[PET-MAD-S 1.6 (machine-learned potential)] CdZn5S4Te2 in Cm, no. 8: B0 = 61 GPa
[DFT (PBEsol)] CsZnInCl6 in P312, no. 149: B0 = 19 GPa
[DFT (PBEsol)] La4SiGeS2 in I-4m2, no. 119: B0 = 70 GPa
[vdW-DF2] Al2NP in P3m1, no. 156: B0 = 102 GPa
[HSE06 hybrid DFT] Mg3Pt2Au in P4/mmm, no. 123: B0 = 113 GPa
[rVV10] PCl3 in P-1, no. 2: B0 = 8 GPa
[MEAM (force field)] V2Ni in Fmmm, no. 69 (remark: doubtful: it relaxed to a cell whose proportions differ from the given one's by over 8%): B0 = 177 GPa
[DFT (PBEsol)] Hg3SSe2 in I-4m2, no. 119: B0 = 54 GPa
[DFT (PBEsol)] Ta3Al5 in Pmmm, no. 47: B0 = 150 GPa
[DFT (PBEsol)] Zr3TiAu4Al4 in C2/m, no. 12: B0 = 134 GPa
[DFT (PBEsol)] CsMgRhCl6 in P312: B0 = 20 GPa
[DFT (PBEsol)] ZrVSb in I4/mmm: B0 = 138 GPa